Computed values

The (110) face of Cu4PdMg5 (#123) (4.4 Å thick) was studied in GGA-PBEsol, where its surface formation energy equals 1.0 J/m^2.
A neutral actinium vacancy in Ac2O3 (actinium(III) oxide) (#164) (30-atom host supercell) was studied in r2SCAN meta-GGA, where its total spin magnetic moment of the cell equals 3 Bohr magnetons and its largest atomic spin magnetic moment equals 0.408 Bohr magnetons.
Within r2SCAN meta-GGA, the (110) surface of V3Ru2 (P4/mmm) (6.3 Å film) is found to have a surface formation energy of 2.8 J/m^2.
Al6N5P (P31m) was studied in HSE06 hybrid DFT, where its a-axis lattice constant equals 5.593 Å and its c-axis length equals 5.160 Å.
Within BEEF-vdW, the (010) face of Sn2Ni3CuSb (#8) (6.0 Å thick) is found to have a N(E) within ~0.2 eV of E_F of 0.619 states/eV per atom.
Within HSE06 hybrid DFT, a neutral S vacancy (site 5 of 7) in Cd8S7Se (P3m1) (48-atom cell, from the pure elements) (remark: doubtful: it includes the strain energy of another functional's geometry) is found to have a formation enthalpy of 3.0 eV.
Within rev-vdW-DF2, a sheet of PtSn3S8 (#10) (layer count 1) is found to have a cleavage energy E_cl of 0.3 J/m^2.
The (110) face of Cu4Au (#139) (7.7 Å thick) was studied in MS0, where its computed band gap equals 0.0 eV.